Computed values

formula  functional  remark  valence band offset of the film with respect to the substrate [eV]  conduction band offset of the film with respect to the substrate [eV]
B1 KI(100) deposited on cubic C(100)  r2SCAN+rVV10 with HSE06 band edges  -  0.10  -0.49
cubic ZnS(110) deposited on cubic GaSb(110)  r2SCAN+rVV10 with HSE06 band edges  -  -1.84  0.95
trigonal Pr₂O₂S(0001) deposited on tetragonal Ba₂HfS₄(001)  r2SCAN+rVV10 with HSE06 band edges  4f levels left out  -0.45  1.80
F-43m AlAs(110) on I4/mmm Ba3In2O6(001)  r2SCAN+rVV10 with HSE06 band edges  -  1.42  1.28